Calculated properties

PBEsol predicts that a tungsten adatom on ruthenium (10-10) has a distance to the closest Ru atom at the energetically most favorable site of 2.41 Å, a perpendicular height over the clean surface's highest atom, in the most favorable site of 1.34 Å, a Bader charge at the most stable site of 0.48 e and an absolute Hirshfeld spin moment of the adatom at its most stable site of 0.00 μB.